| compound | system | method | remark | core-level C 1s binding-energy shift (relative to C bonded to 2 H, N and C in gaseous Zr(NEtMe)4, after adding the adsorbate-free surface's work function) [eV] |
|---|---|---|---|---|
| Mo(110)-(2×1) with 0.5 ML of O in threefold hollow sites | C atom (in C9H24N3Zr; bonded to 2 H, N, C and Zr) of reacted Zr(NEtMe)4 (split into C9H24N3Zr (on Mo and O) and C3H8N (on Mo)), coverage 0.55 × 10¹⁴ cm⁻² | PBEsol ΔSCF on r2SCAN+rVV10 geometries | not checked against measurements; other products may be lower | 0.29 |